{"formula": "PtGe2", "sg": "Pnnm", "case": "(110) surface, 4.2 Å film", "xc": "r2SCAN", "specific surface energy [J/m2]": 1.0}
{"formula": "(11-20)-oriented rhombohedral Rb₂K₂CdP₂ surface", "sg": "R-3m, #166", "case": "11.6 Å film", "xc": "SG4", "remark": "doubtful: it includes the strain energy of another functional's geometry", "specific surface energy [J/m2]": 0.2}